Calculated properties

With AM05, we obtain for In4Ga3AlN8 (Cmm2) a calculated largest gap near E_F of 0.687 eV and a calculated energy of the lowest unoccupied state relative to the highest occupied state of 0.687 eV.
With HSE06, we obtain for In2TaNbO8 (P2) an electron effective mass of 1.09 m₀.